First-principles data

PET-MAD-S 1.6+D3(BJ) (machine-learned potential) run on trigonal HfTi3Sn2C6 in P3m1 finished: arithmetic mean of the Voigt and Reuss shear moduli = 62.64 GPa, VRH Young's modulus = 166.0 GPa, single-crystal elastic constant C11 = 259.5 GPa, single-crystal elastic constant C12 = 126.3 GPa, single-crystal elastic constant C13 = 103.5 GPa, single-crystal elastic constant C33 = 243.7 GPa
SevenNet-l3i5 (machine-learned potential) run on tetragonal ScAl4P5 in I-4 finished: arithmetic mean of the Voigt and Reuss shear moduli = 29.85 GPa, VRH Young's modulus = 80.00 GPa, single-crystal elastic constant C11 = 114.5 GPa, single-crystal elastic constant C12 = 62.33 GPa, single-crystal elastic constant C13 = 70.97 GPa, single-crystal elastic constant C33 = 112.3 GPa
GGA-PBEsol run on Ba2ZrTiO6 in Fm-3m finished: arithmetic mean of the Voigt and Reuss shear moduli = 105.1 GPa, VRH Young's modulus = 261.9 GPa, polycrystalline Poisson's ratio ν (Hill average) = 0.246, vL (polycrystal) = 7.056 km/s, transverse wave speed cT in a polycrystalline solid = 4.096 km/s
PET-OMAD-S (machine-learned potential) run on Ru4AlGa3 in Im-3m finished: arithmetic mean of the Voigt and Reuss shear moduli = 92.42 GPa, VRH Young's modulus = 241.4 GPa, highest Γ-point phonon frequency of the simulation cell = 321.4 cm⁻¹, alloy formation enthalpy from the Pm-3m parent compounds RuAl and RuGa = -3.296 meV atom⁻¹, polycrystalline Poisson's ratio ν (Hill average) = 0.306, vL (polycrystal) = 5.748 km/s
optB88-vdW run on tetragonal CuInSiS4 in I-4 finished: arithmetic mean of the Voigt and Reuss shear moduli = 20.07 GPa, VRH Young's modulus = 52.31 GPa, single-crystal elastic constant C11 = 63.64 GPa, single-crystal elastic constant C12 = 25.62 GPa, single-crystal elastic constant C13 = 39.64 GPa
GGA-PBEsol run on monoclinic Ag2CdGeSe3Te in Cm finished: arithmetic mean of the Voigt and Reuss shear moduli = 14.47 GPa, VRH Young's modulus = 39.64 GPa, polycrystalline Poisson's ratio ν (Hill average) = 0.369, vL (polycrystal) = 3.444 km/s, transverse wave speed cT in a polycrystalline solid = 1.567 km/s, Debye temperature ΘD from the average sound velocity = 175.4 K
PET-OMat-S (machine-learned potential) run on NbV3Ni4 in I4mm finished: arithmetic mean of the Voigt and Reuss shear moduli = 55.22 GPa, VRH Young's modulus = 150.9 GPa, highest Γ-point phonon frequency of the simulation cell = 293.4 cm⁻¹, alloy formation enthalpy from the P4/nmm parent compounds NbNi and VNi = 25.44 meV atom⁻¹, polycrystalline Poisson's ratio ν (Hill average) = 0.366, vL (polycrystal) = 5.784 km/s
SevenNet-l3i5+D3(BJ) (machine-learned potential) run on CsRbHgO2 in I4mm finished: arithmetic mean of the Voigt and Reuss shear moduli = 9.98 GPa, VRH Young's modulus = 26.32 GPa, single-crystal elastic constant C11 = 29.93 GPa, single-crystal elastic constant C12 = 13.77 GPa, single-crystal elastic constant C13 = 20.06 GPa, single-crystal elastic constant C33 = 71.03 GPa